At the r2SCAN+rVV10 level, a surface In atom (bonded to 2 P, and to N of the adsorbate; 0.7 Å below the adsorbate-free surface's top heavy atom) beside reacted NF3 (split into N (on In and P), 2 × F (on P) and F (on In)) on clean (110)-oriented InP surface (surface coverage 0.68 nm⁻²) (remark: other products may be lower) shows a bond length In-P of 2.52 Å and a bond length In-N (to the adsorbate) of 2.24 Å.
At the HSE06 on r2SCAN geometries level, an O atom (bonded to 2 In, 1 Ga and 1 Zn; 3.19 Å from the defect) at an O vacancy (charge 0; the missing O was bonded to 1 In and 2 Zn; nearest metals Zn at 1.6 Å, Zn at 1.6 Å, In at 2.1 Å, Zn at 2.8 Å and In at 3.0 Å) in amorphous oxide with a metal composition of In:Ga:Zn = 1:1:2 (remark: such values missed their lab check; a learned potential made the glass) shows a quadrupole coupling C_Q of ¹⁷O of 2.43 MHz.
According to HSE06, Ba substituting for Ti in cubic SrTiO3 (space group Pm-3m) (remark: a further charge may be stable) has a highest stable charge of 0.00 e and a lowest stable charge of -2 e.
At the r²SCAN level, an O atom (bonded to 2 In and 2 Zn; 2.84 Å from the defect) at an O vacancy holding one H (charge -1; as H on metal; the missing O was bonded to 2 In and 2 Zn; nearest metals Zn at 2.0 Å, In at 2.0 Å, Zn at 2.2 Å, In at 2.4 Å and Zn at 3.1 Å) in amorphous oxide with a metal composition of In:Ga:Zn = 5:1:6 (remark: not checked against measurements; a learned potential made the glass; it may ionize in a larger cell; metals trap two of the electrons, and in HSE06 such forms are almost never as stable as charge +1; without the cell's charged background, about 0.2 eV higher per unit of positive charge; with the core hole its sign may differ) shows an initial-state O 1s binding-energy shift (relative to its element's mean in the defect-free film) of 0.11 eV and an initial-state O 1s binding-energy shift (relative to the same atom without the defect) of 0.09 eV.
At the rev-vdW-DF2 level, the transition state for diffusion of N into the Si-terminated C49-TiSi2(021) surface (axes a < c < b, the most weakly bound atom of an adsorbed layer of 4.9 N atoms/nm² (4 per cell), with the others left on the surface, between its most stable site on the surface and that up to 2.37 Å deep) (remark: the real surface would probably be partly covered by its own adatoms) shows a vibrational frequency of N in the fixed host (lower of two modes across the path) of 394 cm⁻¹ and a vibrational frequency of N in the fixed host (higher of two modes across the path) of 624 cm⁻¹.
At the transition-state theory with Eckart tunneling on CCSD(T)//ωB97X-D3(BJ) level, the protolytic elimination of CH4 from Ga(CH3)F2 + HF to form GaF3 in the gas phase (remark: the same calculation in ωB97M-V missed its lab check on rates; its basis overbinds saddles with such heavy atoms, so the barrier is probably too low) shows a log10 of the rate constant in cm³ molecule⁻¹ s⁻¹ (100 °C, high-pressure limit) of -21.1, a log10 of the rate constant in cm³ molecule⁻¹ s⁻¹ (200 °C, high-pressure limit) of -19.5, a log10 of the rate constant in cm³ molecule⁻¹ s⁻¹ (300 °C, high-pressure limit) of -18.3 and a log10 of the rate constant in cm³ molecule⁻¹ s⁻¹ (400 °C, high-pressure limit) of -17.5.
At the r2SCAN+rVV10//rev-vdW-DF2 level, the reaction Si2H6* + F* → SiH3SiH2* + HF* on Si-terminated tetragonal WSi2(112) precovered with 14.5 F per nm² (1.24 nm² cell) (remark: the same calculation in rev-vdW-DF2 missed its lab check on clean surfaces' barriers; the layer has a lower arrangement that the search missed; the surface itself rearranges; the layer rearranges into a higher form than its reference, and a lower one may exist; may include a further rebuilding of the surface) shows an energy of the transition state less that on the clean surface, both relative to the gas of 1.80 eV.
At the PBE0-D3(BJ)//ωB97X-D3(BJ) level, the gas-phase ion-pair formation e⁻ + Cr(CO)5(PF3) → Cr(CO)4(PF3)⁻ + CO⁺ + e⁻ (remark: not checked against measurements) shows a thermochemical threshold energy at 0 K of 13.52 eV.
At the optB88-vdW//rev-vdW-DF2 level, *CH2NH2 → *CH2 + *NH2 on the Al-terminated (100) facet of NiAl (remark: the same calculation in rev-vdW-DF2 missed its lab check) shows an activation barrier from the adsorbed reactant of 1.20 eV.
According to HSE06 ΔSCF on r2SCAN geometries, a Ga atom (neighbours O at 1.85, 1.86 and 1.93 Å; H at 1.57 Å; nearest metal Zn at 3.02 Å; 1.57 Å from the defect) at an O vacancy holding two H (charge 0; as two H on metals; the missing O was bonded to 1 Ga and 3 Zn; nearest metals Ga at 1.7 Å, Zn at 2.2 Å, Zn at 2.4 Å, Zn at 2.5 Å and Zn at 3.3 Å) in amorphous Ga-Zn oxide (Ga:Zn = 1:2) (remark: not checked against measurements; a learned potential made the glass; includes a lasting rearrangement of the glass) has a core-level Ga 2p binding-energy shift (relative to its element's mean in the defect-free film) of 0.04 eV.
According to r²SCAN, a free-standing [0001] NW (diameter 0.63 nm) of Al3Ir (space group P63/mmc) (wire stoichiometry Al12Ir4, 16 atoms in the 1D unit cell, temperature 300 K, axial current flow) (remark: not checked against measurements; partly reconstructed from the ideal cut; gapped, so only thermal carriers conduct and the value is very unsure; another spin state competes) has a ballistic conductance of 0.944 G₀, a ballistic conductance per cross-sectional area of 0.232 ×10¹⁵ S/m², a ratio to the bulk's ballistic conductance per area of 0.696 and a ratio to the bulk's conductivity (at the same constant relaxation time) of 0.443.
According to PBEsol, randomly distributed W_Ta substitutional defects in Ta (space group Im-3m) (c = 12.0/100 per lattice site) has a typical distance from W to the nearest W of 3.02 Å, a typical distance from W to the nearest Ta of 2.77 Å and a typical distance from Ta to the nearest Ta of 2.81 Å.
According to HSE06, Co substituting for Al in alpha-Al2O3 (space group R-3c) (charge +1, spin 1/2, about C3 symmetry, nucleus: Al with 6 O at 1.84 to 1.98 Å, 2.8 Å from the atom with the most spin, mean of 3 alike) (remark: the isotropic part lacks core polarization) has an isotropic ²⁷Al hyperfine coupling a of 5.30 MHz and an axial ²⁷Al hyperfine coupling b (A∥ = a + 2b) of 1.23 MHz.
According to r2SCAN with HSE06 band edges, interstitial Ag in cubic La2O3 (space group Ia-3) (remark: a lower state may be missing; less sure for a partly filled d or f shell; r2SCAN misplaces the host's 4f levels; the carriers may be the host's own; the host's gap may be too narrow) has a transition level above valence band (+3/+2) of 0.64 eV, a transition level below conduction band (+3/+2) of 4.29 eV, a transition level above valence band (+2/+1) of 0.89 eV, a transition level below conduction band (+2/+1) of 4.03 eV, a transition level above valence band (+1/-1) of 3.92 eV and a transition level below conduction band (+1/-1) of 1.00 eV.
At the r²SCAN level, TiAl (space group P4/mmm) (L1_0 phase strained along the normal of (100) with the in-plane dimensions held fixed) shows a longitudinal modulus (at small strain) of 189 GPa.
At the RPBE//r2SCAN+rVV10 level, the ligand transfer F* + Ga(CH3)3 → CH3* + GaF(CH3)2, which hands CH3 to a top Zr atom (originally bonded to 5 F and 3 O) on fluorinated monoclinic ZrO2(-111), with 18.0 F per nm² (1.33 nm² cell) (remark: r2SCAN+rVV10 missed its lab check on barriers; a lower path may exist; the starting site has a lower form; the surface is metastable, as it has a lower form) shows an activation barrier (from the adsorbed state) of 0.87 eV, a transition-state energy (relative to the separated reactants) of 1.14 eV and a reverse barrier (from the adsorbed products) of 0.57 eV.